DFT results

Q: What does DFT-r2SCAN give for tetragonal Ca5 Sn3 (I4/mcm)?
A: The magnetization M is 0.07 μ_B/atom.

Task: estimate the DFT-r2SCAN result for orthorhombic Co3 Ga2 Hf1 (Cmmm).
Answer: magnetization M 0.00 μ_B/atom